Within r²SCAN+rVV10//rev-vdW-DF2, breakdown of CH3N(C)CH already adsorbed on ruthenium (0001) into CH3NC* and CH* (remark: the same calculation in rev-vdW-DF2 missed its lab check) is found to have an activation barrier from the adsorbed reactant of 0.46 eV.
The reaction Si* + CH3SH(g) → Si(SCH3)* + H* (on O) at a top Si atom (originally bonded to 4 O) on a-SiO2 carrying 1.4 free OH nm⁻² (surface unit cell of 1.45 nm²) was studied in ωB97M-V//r²SCAN+rVV10 (remark: not checked against measurements; one patch of a glass that a learned potential made; the site is in a strained three-membered ring; the surface is metastable, as it has a lower form), where its reaction energy of the ligand's uptake equals -1.09 eV.
Within DFT (r2SCAN), wurtzite AlN co-doped with Mg (25% of cation sites) and Ta (12.5% of cation sites) ((0001)-oriented film at +2% biaxial strain, single Al30Mg12Ta6N48 special quasirandom structure, monodomain) (remark: not checked against measurements) is found to have an elastic constant C11 of 283 GPa, an elastic constant C12 of 109 GPa, an elastic constant C13 of 109 GPa, an elastic constant C33 of 175 GPa and an elastic constant C44 of 105 GPa.
Within r²SCAN+rVV10, Al-doped SrTiO3 perovskite with 1 Al on Ti sites and 1 interstitial hydrogen per 4 f.u. (most favorable arrangement found, P1 symmetry, no external stress) (remark: not checked against measurements) is found to have a mean bond length of Sr of 2.718 Å, a shortest bond of Sr of 2.547 Å, an effective coordination number of Sr of 11.2, a largest displacement of Sr from its ideal site of 0.15 Å, a mean bond length of Ti of 1.944 Å and a shortest bond of Ti of 1.805 Å.
Within PBE0-D3(BJ)//ωB97X-D3(BJ), the gas-phase dissociation TeMe(vinyl) → TeMe + C2H3 (remark: not checked against measurements) is found to have a bond dissociation energy at 0 K of 2.62 eV.
an isolated pair of neutral C and Pd atoms (lowest electronic state found, positive if the Pd end is positive) was studied in scalar-relativistic r²SCAN, where its dipole moment (0.15 Å apart) equals -0.84 D, its dipole moment (0.2 Å apart) equals -0.71 D, its dipole moment (0.25 Å apart) equals -0.40 D, its dipole moment (0.3 Å apart) equals 1.89 D, its dipole moment (0.35 Å apart) equals 1.21 D and its dipole moment (0.4 Å apart) equals 0.52 D.
A Ga atom (neighbours O at 1.80, 1.85 and 1.87 Å; nearest metal Zn at 2.79 Å; 1.86 Å from the defect) with the most spin in its sphere at an O vacancy (charge +1; the missing O was bonded to 2 In, 1 Ga and 1 Zn; nearest metals Ga at 1.9 Å, In at 2.1 Å, Zn at 2.5 Å, In at 2.7 Å and Ga at 3.0 Å) in amorphous indium gallium zinc oxide with an atomic ratio of In:Ga:Zn = 1:1:2 was studied in HSE06 on r²SCAN geometries (remark: not checked against measurements; a learned potential made the glass; this method's Ga and In couplings were 30 to 70% too small in two measured radicals; the isotropic part lacks core polarization; this form is never the stable one in HSE06), where its isotropic ⁶⁹Ga hyperfine coupling equals 1026 MHz, its principal ⁶⁹Ga hyperfine value (smallest in size) equals 976 MHz, its principal ⁶⁹Ga hyperfine value (middle in size) equals 978 MHz and its principal ⁶⁹Ga hyperfine value (largest in size) equals 1125 MHz.
Within rev-vdW-DF2, the loss of one O atom from adsorbed WOI2 to the W(110) surface, leaving WI2* and O* (remark: further bonds break past the saddle) is found to have a W-O distance in the transition state (breaking bond) of 2.37 Å, a magnitude of the transition state's imaginary frequency (rigid slab) of 24 cm-1, a net Bader charge on the adsorbate in the transition state of -1.31 e and a zero-point correction to the forward barrier of -0.01 eV.
the CsCl-type NiAl(110) / 15 atomic planes of Ta-terminated rock-salt TaN(111) / CsCl-type NiAl(110) junction (listed from the bottom up, matched at 8:11:8 surface cells, strained by up to 2.4%, each crystal's close-packed rows turned from the last one's by 8° then 8°) was studied in DFT (r2SCAN) (remark: this method missed its lab check; an idealized interface; a layer is distorted or partly rebuilt; a lower structure may exist), where its work of adhesion (between the TaN and the upper NiAl) equals 4.05 J/m².
Within LAK, ZrIn3 in I4/mmm (r2SCAN structure) is found to have a product ρλ of resistivity and mean free path (constant mean free path, along a) of 19.0 ×10⁻¹⁶ Ω m², a product ρλ of resistivity and mean free path (constant mean free path, along c) of 43.3 ×10⁻¹⁶ Ω m² and a product ρλ of resistivity and mean free path (constant mean free path, from the conductivity's mean over directions) of 23.3 ×10⁻¹⁶ Ω m².
near-interface Si dangling bond (back bonds: 2 Si, 1 O) in Al2O3 on Si(001) (0.6 Å into the Si from interface 1, the upper (001) face of Si against Al2O3, total charge 0, reaction: Si• + H2O → Si-OH + H) was studied in r²SCAN+rVV10 (remark: one path at one site in one model; the released atom ends up bonded, not free; an end point may not be fully relaxed; not checked against measurements), where its energy of the final state relative to the neutral dangling bond alone and H2O in the gas equals -0.88 eV.
Within ωB97M(2)//PBE0-D3(BJ), the gas-phase reaction NiHI → Ni + HI (remark: not checked against measurements; spin-orbit coupling is treated only roughly; a ground state's spin is unsure) is found to have a reaction enthalpy at 298 K of 205.8 kJ/mol.
cubic gallium(III) arsenide was studied in hybrid DFT (HSE06), where its distance from Ga to As (the 4 nearest As) equals 2.45 Å and its stretching force constant between Ga and As (the 4 nearest As) equals 6.1 eV/Å².
Within r²SCAN with semicore states, a Ga atom (bonded to 4 O at 1.82 to 1.91 Å) in InGaZnO4 quenched into the amorphous state at 270 K ps⁻¹ (pristine, quenched model 1) (remark: such values missed their lab check; a learned potential made the glass) is found to have a quadrupole coupling C_Q of ⁷¹Ga of 19.9 MHz.
Ru at the Ga position (Ru_Ga) in wurtzite gallium(III) nitride in #186 (μ_tot(q = +2) = 1 μB, μ_tot(q = +1) = 0 μB) was studied in hybrid DFT (HSE06) (remark: such barriers missed their lab check, and real ones can be far lower), where its classical capture barrier from the configuration-coordinate curves (hole capture at charge +1) equals 0.00 eV and its Marcus capture barrier (hole capture at charge +1) equals 0.00 eV.
Within LDA on r²SCAN+rVV10 geometries, an unsupported (100) nanosheet comprising 6 cationic layers of orthorhombic Pca21-Hf0.5Zr0.5O2 (polar axis c, Hf and Zr in alternate planes, 1×2 cell, bare, doped with 1 Sr for Hf and 1 O vacancy per 51 Å² cell, dopants in the second cation layer at the face with the lower vacuum level before doping) (remark: the same calculation in r2SCAN+rVV10 missed its lab check; includes a lasting rearrangement of the host) is found to have a segregation energy from the film's middle (negative if favorable) of -0.811 eV per Sr.
The reaction 1/2 O2(g) → O(surface) on initially bare RuAl(110), after adsorbing 1.0 O per nm² (1.00 nm² cell) was studied in rev-vdW-DF2//r²SCAN+rVV10 (remark: r2SCAN+rVV10 missed its lab check; r2SCAN+rVV10's magnetism here may be an artefact), where its mean reaction energy (from zero up to this coverage) equals -3.15 eV.
Within DFT (r2SCAN), O interstitial in amorphous In-Zn-O (In:Zn = 1:3) (at a site where it rests at charge 0 as a peroxide ion, with O bonded to Zn at 1.94 Å, Zn at 2.08 Å, Zn at 2.15 Å, and O bonded to Zn at 1.99 Å, Zn at 2.14 Å, Zn at 2.29 Å, Fermi level at the conduction band minimum, against ½O2) (remark: a learned potential made the glass; not checked against measurements, and a related check on crystals missed; one site in one model) is found to have a formation energy (charge 0) of 0.64 eV.
Within ωB97X-D3(BJ), gaseous IrOI2⁺ (singlet, cation of: diiodooxoiridium) (remark: a ground state's spin is unsure) is found to have a Ir-O distance of 1.628 Å, a Ir-I distance (center to ligand) of 2.433 Å, a I-Ir-I angle of 110 degrees and a I-Ir-O angle of 125 degrees.
Y,Ge-codoped polar orthorhombic (Pca2_1) Hf0.5Zr0.5O2 with Y on 6.25% and Ge on 3.12% of the cation sites and compensating vacancies on 1.56% of the O sites (cell relaxed to zero stress, single Zr15Hf14Y2GeO63 SQS, all units switched together via the tetragonal structure) was studied in DFT (r2SCAN) (remark: the same calculation in r2SCAN+rVV10 missed its lab check; real films switch at far lower fields), where its intrinsic coercive field from the path's steepest slope (forward) equals 8.3 MV/cm and its intrinsic coercive field from the path's steepest slope (backward) equals 6.0 MV/cm.
XeF2 adsorbate on a hydroxylated TiO2(001) anatase surface with a terminal OH coverage of 4.7 per nm² (coverage 0.78 × 10¹⁴ cm⁻², molecular state) was studied in rev-vdW-DF2//r²SCAN+rVV10 (remark: not checked against measurements; the real surface's reconstruction is left out; at best metastable, as a reacted form is lower in r2SCAN+rVV10), where its adsorption energy (negative if bound) equals -0.42 eV.
the dissociation of an isolated ReI3 molecule into ReI2 and I⁻ upon capture of a free electron was studied in PBE0-D3(BJ)//ωB97X-D3(BJ) (remark: not checked against measurements), where its thermochemical threshold energy at 0 K equals -0.75 eV.
A Zn atom (neighbours O at 1.87, 1.89 and 1.99 Å; nearest metal Zn at 2.66 Å; 2.62 Å from the defect) at an O vacancy (charge +2; the missing O was bonded to 2 In and 2 Zn; nearest metals In at 2.5 Å, Zn at 2.6 Å, Zn at 2.6 Å, Zn at 2.6 Å and In at 2.7 Å) in amorphous indium gallium zinc oxide with an atomic ratio of In:Ga:Zn = 5:1:6 was studied in DFT (r2SCAN) (remark: not checked against measurements; a learned potential made the glass; without the cell's charged background, about 0.2 eV higher per unit of positive charge; with the core hole its sign may differ), where its initial-state Zn 1s binding-energy shift (relative to its element's mean in the defect-free film) equals 1.05 eV and its initial-state Zn 1s binding-energy shift (relative to the same atom without the defect) equals 0.89 eV.
An O atom (bonded to 1 In and 2 Ga; 1.70 Å from the defect) at interstitial H (charge -1; as a hydroxyl; nearest metals Ga at 2.4 Å, In at 2.4 Å, Ga at 2.4 Å, In at 2.7 Å and Ga at 2.7 Å) in amorphous In-Ga oxide (In:Ga = 2:1) was studied in HSE06 on r²SCAN geometries (remark: such values missed their lab check; a learned potential made the glass; the structure isn't a minimum in HSE06; metals trap two of the electrons, and in HSE06 such forms are almost never as stable as charge +1), where its quadrupole coupling C_Q of ¹⁷O equals -3.98 MHz.
an O vacancy holding one H in amorphous In-Ga oxide (In:Ga = 1:1) (charge -1, with H bonded to In at 1.79 Å, and 2.71 Å from the nearest O) was studied in DFT (r2SCAN) (remark: a learned potential made the glass; this method's wavenumbers just missed their lab check), where its highest harmonic wavenumber of H equals 1517 cm-1 and its Bader charge of H equals -0.44 e.
the surface reaction COH_ads → OH_ads + C_ads at the Si-terminated (110) surface of Mo5Si3 was studied in r²SCAN+rVV10//rev-vdW-DF2 (remark: the same calculation in rev-vdW-DF2 missed its lab check), where its activation barrier from the adsorbed reactant equals 1.24 eV.
Within r²SCAN+rVV10, TiCl4 on the bare (110) surface of rutile SnO2 (coverage 0.78 × 10¹⁴ cm⁻², molecular state) (remark: partly dissociated, with a bond stretched by over 18%; at best metastable, as a reacted form is lower in r2SCAN+rVV10) is found to have a net Bader charge on the adsorbate of 0.02 e and a vacuum level shift on adsorption of 0.39 eV.
Within scalar-relativistic r²SCAN, an isolated pair of neutral Tc and Hg atoms (lowest electronic state found) is found to have an energy of the next electron configuration found above the lowest (0.4 Å apart) of 0.55 eV, an energy of the next electron configuration found above the lowest (0.45 Å apart) of 0.44 eV, an energy of the next electron configuration found above the lowest (0.5 Å apart) of 0.47 eV, an energy of the next electron configuration found above the lowest (0.6 Å apart) of 0.21 eV, an energy of the next electron configuration found above the lowest (0.7 Å apart) of 0.17 eV and an energy of the next electron configuration found above the lowest (0.8 Å apart) of 0.09 eV.
Within DFT-PBEsol, polar orthorhombic (Pca21) ZrO2 with Nd on 12.5% of the cation sites and compensating vacancies on 3.12% of the O sites (stress-free, one quasi-random Zr28Nd4O62 cell) (remark: not checked against measurements; the polar phase is strongly distorted) is found to have a Hill bulk modulus of 191 GPa and a Hill shear modulus of 80 GPa.
Within ωB97M(2)//PBE0-D3(BJ), the gas-phase reaction BH2Me → BH + CH4 (remark: not checked against measurements) is found to have a reaction enthalpy at 298 K of 354.9 kJ/mol.
the gas-phase dissociative ionization e⁻ + TeH(OEt) → TeH⁺ + OEt + 2 e⁻ was studied in PBE0-D3(BJ)//ωB97X-D3(BJ) (remark: not checked against measurements; a structure keeps a stray imaginary mode), where its thermochemical threshold energy at 0 K equals 10.92 eV.
Within transition-state theory with Eckart tunneling on PW6B95-D3(BJ)//ωB97X-D3(BJ), the gas-phase ligand exchange MoCl4 + Si2H6 → MoHCl3 + SiH3SiH2Cl (remark: not checked against measurements) is found to have a log10 of the rate constant in cm³ molecule⁻¹ s⁻¹ (100 °C, high-pressure limit) of -26.0, a log10 of the rate constant in cm³ molecule⁻¹ s⁻¹ (200 °C, high-pressure limit) of -23.4, a log10 of the rate constant in cm³ molecule⁻¹ s⁻¹ (300 °C, high-pressure limit) of -21.7 and a log10 of the rate constant in cm³ molecule⁻¹ s⁻¹ (400 °C, high-pressure limit) of -20.5.